Calculated properties

substitutional Mo (Ni site) at the (101) twin boundary of NiSi in the MnP structure, areal solute density 0.99 atoms/nm²
functional: LDA
remark: a lower structure may exist; the functionals differ on the solute's moment
Mo solute magnetic moment: 0.00 μ_B